formation of acac* and Si(CH₃)₂* from Si(CH₃)₂(OC(CH₃)(CHC(CH₃)(O)))* on the (0001) surface of ruthenium, acac: acetylacetonate by rev-vdW-DF2 (remark: this method missed its lab check) -> E_TS − E_IS, with the adsorbed reactant as initial state 0.43 eV
CH₂CH* → CH₂C* + H* on Mo(110) by rev-vdW-DF2 (remark: this method missed its lab check) -> E_TS − E_IS, with the adsorbed reactant as initial state 0.69 eV